Computed values

The reaction BCl3 → BCl2* + Cl* (opening one of the surface's Si-Si bonds) on H/Si(100)-(2×1) at one H per dimer atom (A = 1.18 nm², P = 10 Pa) was studied in transition-state theory on HSE06-D3(BJ)//r2SCAN+rVV10 (remark: r2SCAN+rVV10 missed its lab check on sticking probabilities; with estimated vibrations), where its log10 of the net turnover frequency in s⁻¹ at 150 °C, neglecting competing reactions equals -18.4, its log10 of the net turnover frequency in s⁻¹ at 250 °C, neglecting competing reactions equals -14.8, its log10 of the net turnover frequency in s⁻¹ at 350 °C, neglecting competing reactions equals -12.4 and its log10 of the net turnover frequency in s⁻¹ at 450 °C, neglecting competing reactions equals -11.2.

Within HSE06-D3(BJ)//r2SCAN+rVV10, (cyclopentadienyl)tris(dimethylamido)hafnium adsorbed on a full inhibitor layer of 2,2,6,6-tetramethyl-3,5-heptanedione (enol) (bound by Hthd + NH2* → C11H19O2* + NH3; 1.7 per nm²), less one molecule per cell, on amorphous Si3N4 with 4.3 NH2 and 4.3 NH per nm² (1.16 nm² cell) (remark: not checked against measurements; one patch of a glass that a learned potential made; the reference layer relaxed to a lower form; the slab has a lower form) is found to have an adsorption energy of the intact molecule, negative when bound of -0.98 eV.